Simulation summary

* Cl₁₂La₇Mn (space group R3̄, #148): r2SCAN+rVV10 largest sphere-integrated spin magnetic moment 0.55 Bohr magnetons
* monoclinic Mo₅O₁₆U: r2SCAN+U largest sphere-integrated spin magnetic moment 0.95 Bohr magnetons
* FeGe₃Ir₄La₂ (space group P4̄m2, #115): DFT (r2SCAN) largest sphere-integrated spin magnetic moment 3.04 Bohr magnetons
* Co₂GaY (space group Pmma, #51): DFT (r2SCAN) largest sphere-integrated spin magnetic moment 1.90 Bohr magnetons, ΔE (lowest non-altermagnetic order minus lowest altermagnetic order) -203 meV per magnetic atom
* BiSe₄U (space group C2/m, #12): r2SCAN+rVV10 largest sphere-integrated spin magnetic moment 1.37 Bohr magnetons
* AlVO3 (space group P-1): r2SCAN+U largest sphere-integrated spin magnetic moment 1.49 Bohr magnetons
* Sc2MgTi (space group P4/mmm): DFT (r2SCAN) largest sphere-integrated spin magnetic moment 1.15 Bohr magnetons
* Ca3Ti2Si3O12 (space group Ia-3d): r2SCAN+U largest sphere-integrated spin magnetic moment 0.72 Bohr magnetons, average spin splitting within 1 eV below the valence band maximum 0.000 eV, avg. spin splitting (CBM to CBM + 1 eV) 0.00 eV, ΔE (lowest non-altermagnetic order minus lowest altermagnetic order) 0.5 meV per magnetic atom
* AsCrFeO₃Sr₂ (space group P4/nmm, #129): DFT (r2SCAN) largest sphere-integrated spin magnetic moment 2.87 Bohr magnetons
* CaCrO₈P₂Sr (space group P1̄, #2): r2SCAN+U largest sphere-integrated spin magnetic moment 2.99 Bohr magnetons
* Nb2Mn3Sn (space group P63/mmc): DFT (r2SCAN) largest sphere-integrated spin magnetic moment 3.21 Bohr magnetons
* I₄KMnNa (space group P2₁/m, #11): r2SCAN+U+rVV10 largest sphere-integrated spin magnetic moment 4.49 Bohr magnetons
* MnTaTe₅ (space group Cmcm, #63): r2SCAN+rVV10 largest sphere-integrated spin magnetic moment 3.57 Bohr magnetons, ΔE (lowest non-altermagnetic order minus lowest altermagnetic order) -5.9 meV per magnetic atom
* CrIn₂S₆Y (space group R3, #146): DFT (r2SCAN) largest sphere-integrated spin magnetic moment 2.74 Bohr magnetons
* Cr₂S₂Se₂Zn (space group F4̄3m, #216): DFT (r2SCAN) largest sphere-integrated spin magnetic moment 2.77 Bohr magnetons, ΔE (lowest non-altermagnetic order minus lowest altermagnetic order) -37 meV per magnetic atom
* FeNiP₂Sr (space group I4̄m2, #119): DFT (r2SCAN) largest sphere-integrated spin magnetic moment 2.26 Bohr magnetons
* Ba2La2Cu2Ti2O11 (space group P4/mmm): r2SCAN+U largest sphere-integrated spin magnetic moment 0.59 Bohr magnetons
* Hf₃Mn₂Si₃ (space group Cmcm, #63): DFT (r2SCAN) largest sphere-integrated spin magnetic moment 2.74 Bohr magnetons, ΔE (lowest non-altermagnetic order minus lowest altermagnetic order) -36 meV per magnetic atom
* Li₄S₄U (space group C2/m, #12): DFT (r2SCAN) largest sphere-integrated spin magnetic moment 1.89 Bohr magnetons
* CrFe₂V (space group Cmm2, #35): DFT (r2SCAN) largest sphere-integrated spin magnetic moment 2.51 Bohr magnetons
* CrPS₃Se (space group C2/m, #12): r2SCAN+rVV10 largest sphere-integrated spin magnetic moment 2.77 Bohr magnetons
* CoLa₃Sb (space group Pm3̄m, #221): r2SCAN+rVV10 largest sphere-integrated spin magnetic moment 0.22 Bohr magnetons
* Ac₄LiO₈Pt (space group Cmmm, #65): DFT (r2SCAN) largest sphere-integrated spin magnetic moment 0.37 Bohr magnetons
* CoInMg₄ (space group Immm, #71): DFT (r2SCAN) largest sphere-integrated spin magnetic moment 1.40 Bohr magnetons